At the r²SCAN+rVV10 level, the band of the O-H stretch of weakly hydrogen-bonded OH bonded to Hf and Si (one mode per cell) at the reacting site before the step O-H* + (O)2HfCl2* → (O)3HfCl* + HCl (earlier: HfCl4 binds at O-H and loses Cl as HCl, then the grafted group loses Cl as HCl to another O-H) on amorphous SiO2 with 4.1 OH per nm² (1.5 nm² cell) (remark: not checked against measurements; one small patch, and a learned potential made the glass) shows an absolute IR intensity A per cell (E-field perpendicular to the surface) of 55 km/mol.